AlN5Sc4 (I4/m, no. 87) was studied in PET-MAD-S 1.6 (machine-learned potential), where its bulk modulus equals 208 GPa.

Al7As3Sb4 (R3m, no. 160) was studied in SevenNet-l3i5 (machine-learned potential), where its bulk modulus equals 55 GPa.

NbRu8 (I4/mmm) was studied in PET-OMat-S (machine-learned potential), where its bulk modulus equals 269 GPa.

Within PET-OMat-S (machine-learned potential), Mo2NbRe4Ta (P-4m2, no. 115) is found to have a bulk modulus of 272 GPa.

Within r2SCAN meta-GGA, Ca3Cu4Sr (P3m1, no. 156) is found to have a bulk modulus of 30 GPa.

Within r2SCAN meta-GGA, Ag3Cu2Y6Zn (I4mm, no. 107) is found to have a bulk modulus of 71 GPa.

L12 GePt3 was studied in SevenNet-l3i5 (machine-learned potential), where its bulk modulus equals 214 GPa.

Within HSE06 hybrid DFT, CLaOs2Zn2 (P4/mmm, no. 123) is found to have a bulk modulus of 174 GPa.